DFT results

Compound, Symmetry, Method, Result
CuLuAs2, P4/nmm, r²SCAN+rVV10, density 9.14 g/cm³; energy above competing phases -17 meV/atom; cohesive energy 4.58 eV/atom; states at Fermi level 0.18 per eV per atom
FeKPO4, I-4, r²SCAN+rVV10, density 3.09 g/cm³; energy above competing phases 42 meV/atom; cohesive energy 5.15 eV/atom